Computed values

Within DFT (PBEsol), a single Ir adatom on bare Si(100), with buckled dimers (p(2×2)) (including any reaction with the surface) (remark: the same calculation in r2SCAN+rVV10 missed its lab check; an atom lies within the surface; it reacts with the surface, and a lower structure may well be missing) is found to have a binding energy relative to the free atom (positive = bound) of 7.50 eV. Within r2SCAN+rVV10, one Na atom on a free-standing pristine TiS₂ monolayer with the octahedral 1T structure (at the transition state for passing through) is found to have a vertical distance from the sheet midplane of 0.00 Å, an atoms-in-molecules (AIM) charge on Na of 0.79 e, a m_Hirshfeld(Na) of 0.00 μ_B, a net spin moment of 1 μ_B, a shortest Na-Ti distance of 2.50 Å and a shortest Na-S distance of 2.56 Å. Within r2SCAN-D4//rev-vdW-DF2, solid Rh(cod)(C5H5) (molecular crystal, space group P21/c, 4 formula units per primitive cell, hypothetical packing copied from the Co analogue) (remark: the same calculation in rev-vdW-DF2 missed its lab check on differences between like compounds) is found to have an electronic sublimation energy (no vibrational corrections) of 96.7 kJ/mol, a ΔH_subl at T = 298 K of 91.2 kJ/mol and a D4 London dispersion contribution to the sublimation energy (no vibrations) of 63.2 kJ/mol. Within RPBE//rev-vdW-DF2, surface decomposition of Al(CH₃)₃F* to Al(CH₃)₃* + F* on the Al termination of RuAl(100) is found to have an intrinsic activation energy of the surface step, from the adsorbed reactant of 0.30 eV. the gas-phase dissociative ionization e⁻ + SnMeCl → SnMe + Cl⁺ + 2 e⁻ was studied in r2SCAN-D4//ωB97X-D3(BJ) (remark: not checked against measurements), where its reaction threshold energy from thermochemistry at 0 K equals 17.05 eV. Within HSE06 ΔSCF on r2SCAN+rVV10 geometries, a C atom (bonded to 3 H and N; one of 6 alike) of intact adsorbed SiH(NMe2)3 on clean a-InGaZnO₄ slab (coverage 0.86 per nm²) (remark: not checked against measurements; one small patch, and a learned potential made the glass; at best metastable, as a reacted form is lower; a bond of the surface opens) is found to have a ΔEB(C 1s) relative to gas-phase 3DMAS (C bound to 3 H and N) of 0.37 eV. An N atom (in C6H18HfN3; bonded to 2 C and Hf) of the adsorbed product of the step Hf(NMe2)4 → Hf(NMe2)3* + NMe2* on bare anatase TiO2(101) (coverage 0.86 per nm²) was studied in r2SCAN on r2SCAN+rVV10 geometries (remark: the product may have lower forms), where its ground-state Bader charge of N equals -1.31 e, its QTAIM charge of N in the presence of the core hole, including the hole's charge equals -1.21 e and its screening electrons gained by the adsorbate with the core hole (Bader count, which overstates charge transfer) equals 0.30. The reaction [C4H11O3Si]* + Mo(CO)6 → [C4H11O3Si]Mo(CO)5* + CO at a full inhibitor layer of butyltrihydroxysilane (bound by Si(nBu)(OH)3 + NH2* → SiC4H11O3* + NH3; 3.4 per nm²), less one molecule per cell, on amorphous Si₃N₄ with 4.3 NH₂ and 4.3 NH per 100 Å² of surface (1.16 nm² cell) was studied in r2SCAN+rVV10 (remark: an unconfirmed saddle; one patch of a glass that a learned potential made; the reference layer relaxed to a lower form; the slab has a lower form), where its Bader partial charge on the reacting O atom in the transition-state structure equals -1.47 e, its Bader partial charge on the reacting Mo atom in the transition-state structure equals 1.48 e and its Bader partial charge on the reacting C atom in the transition-state structure equals 1.11 e. a substrate-free HfO₂ film 8 cation layers thick, cut parallel to the (112) plane of the tetragonal P42/nmc crystal (indexed on a 3.6 × 3.6 × 5.2 Å cell, with 1 NH3 taken up on each face per 36 Å² cell) was studied in one-shot HSE06 on r2SCAN+rVV10 orbitals and geometries (remark: not checked against measurements; it may have no barrier to the lower form; only metastable), where its surface energy σ (mean of both faces, relative to the crystal and free NH3 at 0 K) equals 0.89 J m-2, its E_rel w.r.t. monoclinic P21/c bulk and NH₃(g) at 0 K equals 407.0 meV per cation and its ΔE_ads per NH₃ vs. the bare slab (exothermic if negative) equals -1.831 eV. An O atom (bonded to 3 In; to 3 In and 1 Ga without the defect; 3.67 Å from the defect) at interstitial H (charge -1; as a hydroxyl; nearest metals In at 2.5 Å, Zn at 2.6 Å, In at 2.7 Å, In at 2.7 Å and In at 3.0 Å) in amorphous mixed oxide of indium, gallium and zinc in the atomic proportions 4:1:1 was studied in r2SCAN meta-GGA (remark: not checked against measurements; a learned potential made the glass; it may ionize in a larger cell; metals trap two of the electrons, and in HSE06 such forms are almost never as stable as charge +1; without the cell's charged background, about 0.2 eV higher per unit of positive charge; with the core hole its sign may differ), where its initial-state chemical shift of the O 1s binding energy from its mean in the defect-free film equals -0.42 eV and its initial-state ΔBE(O 1s) vs. the same atom without the defect equals -0.45 eV. initially unpassivated AlN(101̄0) with hydrogen adsorbed to an areal density of 4.3 atoms/nm² (0.93 nm² cell) was studied in r2SCAN+rVV10 (remark: from a provisional projection), where its average ICOHP of the H-Al bonds for added H coordinated to 1 Al equals -5.64 eV and its mean hydrogen–aluminum bond order (ICOBI) for added hydrogen bound to 1 Al equals 0.83. Al(N(CH3)2)I2 adsorbed on Al-terminated θ-CuAl2(001) was studied in rev-vdW-DF2 (remark: this method missed its lab check on binding energies), where its Gibbs adsorption energy within the harmonic approximation at 200 °C and 10 Pa equals -0.92 eV, its Gibbs adsorption energy within the harmonic approximation at 300 °C and 10 Pa equals -0.62 eV and its Gibbs adsorption energy within the harmonic approximation at 400 °C and 10 Pa equals -0.33 eV.